First-principles data

Crystal, Symmetry, System, Theory, Remark, Result
SiO2/GaN(1-100) interface, -, Si atom (bonded to 4 O at 1.60 to 1.75 Å; 2.7 Å from the defect's centre; 2.7 Å into the amorphous SiO2 from the interface) at an O vacancy (charge +2; 4.3 Å into the amorphous SiO2 from the interface) in a stack, r2SCAN ΔSCF on HSE06 geometries, atoms' shifts narrowly missed their lab check; one small model of the interface; the frozen core made Si's shifts 12% too large in test molecules, Si 2p core-level shift (CLS) referenced to the same atom in the defect-free cell 1.58 eV
a-Hf0.5Zr0.5O2/a-SiO2 stack, -, Si atom (bonded to 3 O at 1.53 to 1.55 Å; 2.0 Å from the defect's centre; 3.5 Å into the amorphous SiO2 from the interface) at an O vacancy (charge +2; 3.1 Å into the amorphous SiO2 from the interface) in a stack, PBEsol ΔSCF on HSE06 geometries, atoms' shifts narrowly missed their lab check; one small model of the interface; includes a wider rearrangement of the stack; a final state kept from drawing electrons into an empty level; the frozen core made Si's shifts 12% too large in test molecules, "Si 2p binding energy shift relative to the average inside the defect-free amorphous SiO2 2.01 eV; initial-state component of the Si 2p binding-energy shift, referenced to the average peak position inside the pristine a-SiO2 2.17 eV; final-state contribution to the Si 2p core-level shift relative to the mean line inside defect-free amorphous SiO2 -0.16 eV"
model 3 of the SiO2/Si(001) interface, -, Si atom (bonded to 1 H at 1.47 Å and 3 Si at 2.32 to 2.33 Å; bonded to the added H; 2.1 Å into the Si from the interface) at a Si vacancy with added 3 H (charge -1; 3.3 Å into the Si from the interface) in a stack, PBEsol ΔSCF on HSE06 geometries, atoms' shifts narrowly missed their lab check; one small model of the interface; the frozen core made Si's shifts 12% too large in test molecules, "ΔBE(Si 2p) vs. the interior mean of defect-free Si -0.51 eV; Si 2p core-level shift in the initial-state approximation, relative to the average for atoms inside the silicon in the absence of the defect -0.83 eV; contribution of final-state effects to ΔE_B(Si 2p), measured from the mean E_B inside the Si without the defect 0.32 eV"
nitrided SiO2 on the polar faces of 4H-SiC, -, Si atom (bonded to 3 O at 1.61 to 1.63 Å and 1 Si at 2.46 Å; 1.5 Å from the defect's centre; 3.6 Å into the amorphous SiO2 from the interface at the C face (000-1) of 4H-SiC) at an O vacancy (charge 0; 2.3 Å into the amorphous SiO2 from the interface at the C face (000-1) of 4H-SiC) in a stack, r2SCAN ΔSCF on HSE06 geometries, atoms' shifts narrowly missed their lab check; one small model of the interface; the frozen core made Si's shifts 12% too large in test molecules; includes this model's interface dipole, Si 2p CLS vs. the mean BE inside defect-free 4H-SiC 1.71 eV
4H-SiC, P63mc, "Ga on Si's site next to interstitial C, 4H polytype, charge -1, on the Si site with 4 C at 1.88 to 1.89 Å and the C site with 4 Si at 1.88 to 1.90 Å, atom: Si with 5 C at 1.86 to 1.94 Å, 1.9 Å from the defect", PBEsol ΔSCF on r2SCAN geometries, such values missed their lab check; the frozen core may make Si's shifts 10 to 20% too large, silicon 2p core-electron binding energy minus its value at the same site in the defect-free lattice -0.63 eV; Si 2p BE shift referenced to the mean over Si sites in the pristine host -0.61 eV